Crystal  Symmetry  Case  Theory  Remark  Result
transition state of the gas-phase oxygen transfer Rh(acac) + N2O → RhO(acac) + N2  -  triplet path; acac: acetylacetonate  ωB97X-D3(BJ)  -  imaginary-mode wavenumber (magnitude) 57 cm-1; d(Rh–N) of the additional bond between the reactants 2.02 Å; MBO of the extra Rh–N bond between the two reactants 0.66; Σq_Hirshfeld (atoms of reactant 1) 0.38 e; sum of atomic spin populations over the first reactant 1.21
amorphous phase of In-Ga-Zn-O with 1:3:6 cation stoichiometry  -  O atom (bonded to 2 Ga and 1 Zn at 1.86 to 1.98 Å), non-defective cell, melt-quench realization 4  HSE06 on r2SCAN geometries  such values missed their lab check; a learned potential made the glass  ¹⁷O NMR quadrupolar coupling parameter C_Q 5.10 MHz
Al_Ta in the TaN(001)–m-HfO2(001)–TaN(001) capacitor stack  -  electrode termination layer at interface 1, bonded to 4 N and 1 O atoms, sheet density 7.5×10¹³/cm²  LAK  one site in one model; unstable Bader basins  Q_Bader(Al) 2.49 e
Nb2B3  #63  r2SCAN-relaxed structure, c < a < b  r2SCAN meta-GGA  -  average Fermi velocity 7.06 ×10⁵ m/s
gaseous Hf(NHMe)(OMe)3  -  -  PBE0-D3(BJ)  -  Hf-N bond length (central atom to ligand) 2.032 Å; Hf-O bond length (central atom to ligand) 1.915 Å; IAO charge on the central Hf 1.54 e; atoms-in-molecules (AIM) charge of the central Hf atom 2.63 e
vacant O site near the interface of SiO2 on 4H-SiC (0001) and (000-1)  -  3.1 Å into the amorphous SiO2 from interface 1, the Si face, (0001), of 4H-SiC against SiO2, total charge 0, reaction: Si-Si + H2O → Si-OH + H-Si  HSE06 + transition-state theory with a kT/h prefactor  one path at one site in one model; a route with other bond changes is lower; not checked against measurements  common logarithm of the forward rate coefficient in s⁻¹, with zero-point correction, at 125 °C -25.4; common logarithm of the forward rate coefficient in s⁻¹, with zero-point correction, at 400 °C -9.5; log10(k_rev/s⁻¹) with zero-point energy correction at 125 °C -36.3; log10(k_rev/s⁻¹) with zero-point energy correction at 400 °C -16.0
SnNi2Zr2  #127  -  HSE06 hybrid DFT  not checked against measurements; the lattice has imaginary phonons at 295 K in one or more functionals  G/A (ballistic) across (001) 0.694 ×10¹⁵ S/m²; G/A (ballistic) across (100) 0.231 ×10¹⁵ S/m²; G/A (ballistic) across (110) 0.224 ×10¹⁵ S/m²; G/A (ballistic) across (101) 0.633 ×10¹⁵ S/m²; G/A (ballistic) across (111) 0.587 ×10¹⁵ S/m²; mean ballistic G/A, averaged over all planes 0.416 ×10¹⁵ S/m²
O vacancy in Pt(111)/m-HfO2(010)/Pt(111)  -  interface #1, 4.1 Å from the electrode's outermost atomic layer, in the monoclinic phase of HfO2, CN = 3 (Hf), 9.4×10¹³/cm²  LAK  one site in one model; the defect moves or rebonds away from this site; includes another atom's leaving its site; run without spin  number of electrons the electrode gains from the defect, from Bader analysis 0.93
dissociation of gaseous SiH(OH) into SiH and OH  -  -  PBE0-D3(BJ)//ωB97X-D3(BJ)  not checked against measurements  D_0 4.95 eV
zinc blende boron phosphide  -  substitutional germanium on the boron site (GeB), q = +1, defect density 1×10²⁰ cm⁻³, RTA at 300 K, without phonon-carrier scattering  PBEsol (partly with r2SCAN force constants) + T-matrix and Boltzmann transport  the same calculation in r2SCAN missed its lab check on dopants that give free carriers; from a small supercell, whose images affect the defect strongly  phonon frequency at 50% cumulative lattice thermal conductivity 3.3 THz; phonon MFP Λ at κ_cum/κL = 50% 370 nm
P on the Al site at the Σ11 (113)[1-10] symmetric tilt grain boundary in L1_2 Al3Sc  -  one impurity atom per 1.11 nm²  r2SCAN meta-GGA  not checked against measurements  solute segregation energy to the energetically preferred site from a substitutional site in bulk Al3Sc (negative if bound) -0.69 eV
α-cristobalite SiO2(101) with 4.9 single silanols per nm²  -  surface O atom (bonded to H and Si, and to B of the adsorbate; donating an H bond to O; 0.1 Å below the adsorbate-free surface's top heavy atom) beside intact adsorbed BBr3, coverage 0.61 per nm²  r2SCAN ΔSCF on r2SCAN+rVV10 geometries  its lab check passed, but had no case like this  O 1s binding energy (referenced to the vacuum level of the adsorbate-free surface, calibrated to one measured line) 540.16 eV; O 1s relative binding energy (substrate line set to zero) 2.19 eV; initial-state O 1s chemical shift referenced to the substrate signal 2.24 eV; final-state term of ΔEB(O 1s) relative to the substrate peak -0.05 eV
2×1-reconstructed Si(001) with a single atomic layer of Ge at the surface, otherwise H-saturated  -  reaction Cl* + H* → HCl(g) (recombinative desorption) with one atom from each of two neighbouring top atoms that aren't dimerised (GeH-Cl and GeH-H), 2.36 nm² surface cell  r2SCAN+rVV10  not checked against measurements  ΔE to the non-interacting products (reaction energy) 0.47 eV
the gas-phase dissociation RuCl3Br → RuCl2Br + Cl  -  -  PBE0-D3(BJ)//ωB97X-D3(BJ)  not checked against measurements; a ground state's spin is unsure  D_0 2.43 eV
Ga-Zn-O in the amorphous phase (Ga:Zn at. ratio 5:1)  -  O atom (bonded to 3 Ga; 3.77 Å from the defect) at an O vacancy holding two H (charge 0; as two H on metals; the missing O was bonded to 2 Ga and 2 Zn; nearest metals Zn at 1.8 Å, Ga at 2.0 Å, Ga at 2.1 Å, Zn at 2.3 Å and Ga at 3.3 Å)  r2SCAN meta-GGA  such values missed their lab check; a learned potential made the glass  ¹⁷O NMR quadrupolar coupling parameter C_Q 4.77 MHz; quadrupole asymmetry parameter η 0.28
nonpolar orthorhombic Pbcn polymorph of Hf0.5Zr0.5O2 at an Ti cation fraction of 6.25%  -  polar-phase (001) in-plane lattice, ε∥ = -3%, this phase in its lowest-energy epitaxial orientation, single quasirandom Hf15Zr15Ti2O64 supercell  HSE06 on r2SCAN+rVV10 geometries  not checked against measurements  highest occupied state relative to that of the polar Pca2_1 film (anion alignment) -0.45 eV; conduction-band offset relative to the polar Pca21 film (anion-aligned) 0.14 eV
Mo  Im-3m  Be on Mo's site  r2SCAN meta-GGA  -  defect relaxation volume (216-site supercell) -5.2 Å3; separation between the defect atom and its nearest Mo neighbour 2.73 Å; net atomic charge of the Be defect atom from Bader analysis 0.71 e
amorphous Ga2O3  -  O atom (of a hydroxyl; neighbours Ga at 1.85 Å (which has 4 O), Ga at 1.94 Å (5 O); H at 1.008 Å; 1.01 Å from the defect) at interstitial H (charge +1; as a hydroxyl; nearest metals Ga at 2.2 Å, Ga at 2.3 Å, Ga at 2.6 Å, Ga at 2.9 Å and Ga at 2.9 Å)  LAK ΔSCF on r2SCAN geometries  a learned potential made the glass; includes a lasting rearrangement of the glass; without the cell's charged background, about 0.2 eV higher per unit of positive charge  oxygen 1s core-level binding energy minus its mean value in the film without defects 0.84 eV
gas-phase reaction PH2(SH) → PH + H2S  -  -  transition-state theory on r2SCAN-D4//PBE0-D3(BJ)  not checked against measurements; the products need a change of spin  decadic logarithm of k∞ in s⁻¹ at a temperature of 200 °C -12.7; decadic logarithm of k∞ in s⁻¹ at a temperature of 300 °C -8.1; decadic logarithm of k∞ in s⁻¹ at a temperature of 400 °C -4.9
an O vacancy in amorphous In-Ga oxide (In:Ga = 3:1)  -  180-atom sample no. 7, Fermi level at the conduction band minimum, against ½O2  HSE06 (relaxed in HSE06)  a learned potential made the glass; not checked against measurements  lowest defect formation energy over all sites, charge state +2 1.26 eV; lowest defect formation energy over all sites, charge state 0 2.41 eV
amorphous InGaZnO4 with a low mass density of 4.75 g cm⁻³  -  Ga atom (bonded to 4 O; 3.56 Å from the defect) at an O vacancy (charge +2; the missing O was bonded to 2 Ga and 1 Zn; nearest metals Ga at 2.5 Å, Ga at 2.9 Å, Zn at 3.0 Å, Ga at 3.6 Å and In at 3.8 Å)  LAK on r2SCAN geometries  such values missed their lab check; a learned potential made the glass; the sign means little, as η is near 1  nuclear quadrupole coupling constant C_Q of ⁷¹Ga -11.2 MHz
amorphous phase of In-Ga-Zn-O with 4:1:1 cation stoichiometry  -  In atom (neighbours O at 2.11, 2.17, 2.25, 2.25 and 2.38 Å; H at 1.87 Å; nearest metal In at 3.23 Å; 1.8 Å from the defect) at an O vacancy holding one H (charge -1; as H on metal; the missing O was bonded to 4 In; nearest metals In at 1.8 Å, In at 2.0 Å, In at 2.6 Å, In at 2.8 Å and In at 3.4 Å)  LAK ΔSCF on r2SCAN geometries  not checked against measurements; a learned potential made the glass; it may ionize in a larger cell; metals trap two of the electrons, and in HSE06 such forms are almost never as stable as charge +1; without the cell's charged background, about 0.2 eV higher per unit of positive charge  indium 3d core-level binding energy minus its mean value in the film without defects 0.21 eV
cubic yttrium oxide  #206  substitutional copper on the yttrium site (CuY), most stable configuration of each charge state  HSE06 hybrid DFT  the supercell may bias an open shell's anisotropy; not checked against measurements  defect level E(-1/-2) − Ev, hydrostatic strain with ΔV/V₀ = -1.5% 3.641 eV; defect level E(-1/-2) − Ev, hydrostatic strain with ΔV/V₀ = +1.5% 3.406 eV; ε(-1/-2) − E_VBM at -2% (001) biaxial strain, lowest-energy orientation 3.606 eV; ε(-1/-2) − E_VBM at +2% (001) biaxial strain, lowest-energy orientation 3.269 eV; (-1/-2) charge transition level above the VBM at -1% strain under uniaxial stress along [110], most favorable defect orientation 3.560 eV; (-1/-2) charge transition level above the VBM at +1% strain under uniaxial stress along [110], most favorable defect orientation 3.504 eV
gallium-doped TiO2 anatase with interstitial hydrogen (1 Ga in place of Ti and 1 H_int in 16 formula units)  -  energetically preferred among sampled configurations, mechanically free, P1 structure, axes a ≤ b of the anatase parent cell  r2SCAN+rVV10  this method missed its lab check  soft TO mode frequency for E ∥ a 252 cm-1; polar soft-mode frequency ωSM along b 248 cm-1; wavenumber of the soft transverse optical phonon polarised along c 326 cm-1; fraction of the a-axis ionic permittivity due to the soft mode 0.57; relative contribution of the soft mode to the lattice dielectric constant along b 0.50; fractional soft-mode contribution to ε_ion along c 0.10
(2×2) phase of fcc-site O on Ir(111) at 1/4 ML coverage  -  surface Ir atom (bonded to H, O and 9 Ir, and to B of the adsorbate; 1.0 Å below the adsorbate-free surface's top heavy atom; one of 2 alike) beside intact adsorbed BH3, adsorption density 0.98 nm⁻²  r2SCAN+rVV10  at best metastable, as a reacted form is lower  r(Ir-H) 1.68 Å; r(Ir-O) 2.06 Å; min. Ir-Ir bond distance 2.64 Å; length of the longest iridium–iridium bond 2.87 Å; Ir–B bond length to the adsorbate 2.24 Å
the gas-phase ligand exchange ZrF4 + AlI3 → ZrF3I + AlFI2  -  -  collision-limit rate theory on r2SCAN-D4//ωB97X-D3(BJ)  not checked against measurements; no saddle was found, and the real rate may be far lower; the pair may be trapped as a complex  upper bound on log10 k_HPL at 100 °C (k in cm³/molecule/s) -9.8; upper bound on log10 k_HPL at 200 °C (k in cm³/molecule/s) -9.7; upper bound on log10 k_HPL at 300 °C (k in cm³/molecule/s) -9.6; upper bound on log10 k_HPL at 400 °C (k in cm³/molecule/s) -9.6
amorphous In-Ga-Zn oxide (In:Ga:Zn = 1:3:2)  -  O atom (bonded to 1 In and 3 Zn; 3.32 Å from the defect) at interstitial H (charge -1; as a hydroxyl; nearest metals Ga at 2.4 Å, Ga at 2.5 Å, Zn at 2.6 Å, Zn at 2.7 Å and In at 2.8 Å)  r2SCAN meta-GGA  not checked against measurements; a learned potential made the glass; metals trap two of the electrons, and in HSE06 such forms are almost never as stable as charge +1; without the cell's charged background, about 0.2 eV higher per unit of positive charge; with the core hole its sign may differ  ΔEB(O 1s, initial state) with respect to the pristine-film O average -0.58 eV; initial-state ΔBE(O 1s) vs. the same atom without the defect -0.45 eV
adlayer of dmap on Ni/Si-terminated NiSi(010) (axes b < a < c)  -  1.16 nm² cell, dmap: 1-dimethylamino-2-propoxide  r2SCAN+rVV10//rev-vdW-DF2  not checked against measurements  mean formation energy per adsorbate at 0.9 per nm², referenced to CH4(g), H2O(g), NH3(g) and H2(g) 2.52 eV; mean formation energy per adsorbate at 1.7 per nm², referenced to CH4(g), H2O(g), NH3(g) and H2(g) 2.69 eV; mean formation energy per adsorbate at 2.6 per nm², referenced to CH4(g), H2O(g), NH3(g) and H2(g) 2.99 eV; mean formation energy per adsorbate at 3.5 per nm², referenced to CH4(g), H2O(g), NH3(g) and H2(g) 3.28 eV; mean formation energy per adsorbate at 4.3 per nm², referenced to CH4(g), H2O(g), NH3(g) and H2(g) 3.76 eV
gaseous Al(acac)Cl2  -  acac: acetylacetonate  PBE0-D3(BJ)  -  Al-O bond length (central atom to ligand) 1.798 Å; Al-Cl bond length (central atom to ligand) 2.10 Å; intrinsic atomic orbital (IAO) charge on the central Al 1.17 e; QTAIM charge on the central Al atom 2.50 e
copper (Cu)  #225  cleavage through a sheet of Cr on Cu sites in the (111) plane, Γ_Cr = 4.52 nm⁻² (1 per 4 primitive 2D cells), cell charge q = 0, cleaved between atomic planes spaced by 2.06 Å  r2SCAN+rVV10 on r2SCAN geometries  the same calculation in r2SCAN missed its lab check  E_seg per Cr atom (bulk → relaxed cleavage surface, negative values weaken cohesion) -0.09 eV; relative change in relaxed work of separation with respect to the pure crystal -1.8 %
Hf0.5Zr0.5O2 in the tetragonal P42/nmc structure with Ba replacing 3.12% of the cations, charge-balanced by vacancies on 1.56% of the O sites  -  polar-phase (001) in-plane lattice, ε∥ = +2%, this phase in its lowest-energy epitaxial orientation, single quasirandom Zr16Hf15BaO63 supercell  HSE06 on r2SCAN+rVV10 geometries  not checked against measurements; the tetragonal cell is distorted, and is tetragonal only on average  calculated band gap Eg (counting any defect levels) 5.75 eV
13-cation-layer rutile (P42/mnm) GeO2(001) slab in vacuum  -  clean surface  r2SCAN+rVV10  not checked against measurements  mean cation–O bond length for 2-coordinate O at the surface 1.88 Å; average Bader charge of surface O_2c -1.17 e